{"formula": "bare wurtzite ZnO(10-10)", "case": "band of the antisymmetric Zn-O stretch of O bonded to Mo and three Zn (mixed with the antisymmetric Mo-O stretch of O bonded to Mo and three Zn; the higher in wavenumber of 2 such; one mode per cell) at the reacting site after the step MoO2Cl2 → MoO2Cl* + Cl*, 1.3 nm² cell", "xc": "PBEsol", "remark": "the product may have lower forms", "mean length of the bonds involved in the stretch [Å]": 2.035}
{"formula": "the sublimation 1/4 Cu4(C6H14PSe2)4(s) → CuC6H14PSe2(g) (C6H14PSe2 has SMILES CC(C)P(=[Se])([Se-])C(C)C)", "case": "molecular crystal, space group P21/c, 4 formula units per primitive cell", "xc": "r2SCAN-D4//rev-vdW-DF2", "remark": "the same calculation in rev-vdW-DF2 missed its lab check on differences between like compounds", "E_sub (no ZPE or thermal corrections) [kJ mol⁻¹]": 213.5, "estimated sublimation enthalpy ΔH_sub at 298 K (static ΔE_sub − 2RT) [kJ mol⁻¹]": 208.5}
{"formula": "elementary step SiClF3* → SiClF2* + F* on the Si-terminated ZrSi2(021) surface, axes c < a < b", "xc": "RPBE//rev-vdW-DF2", "remark": "the saddle is mainly another motion than the bond's breaking", "apparent activation energy relative to the gas-phase reactant [eV]": 0.76}
{"formula": "bare, unpassivated (-111) surface of the monoclinic polymorph of ZrO2", "case": "Si atom (bonded to 4 Cl, and to O of the surface) of intact adsorbed SiCl4, coverage 0.75 × 10¹⁴ cm⁻²", "xc": "r2SCAN ΔSCF on r2SCAN+rVV10 geometries", "remark": "not checked against measurements; at best metastable, as a reacted form is lower", "Si 2p3/2 binding energy shift relative to Si bonded to 4 Cl in gas-phase SiCl4 [eV]": -2.05, "initial-state contribution to the Si 2p3/2 core-level shift relative to Si bonded to 4 Cl in gas-phase SiCl4 [eV]": -0.66, "core-hole screening part of the Si 2p3/2 CLS relative to Si coordinated to 4 Cl in an isolated SiCl4 molecule [eV]": -1.39}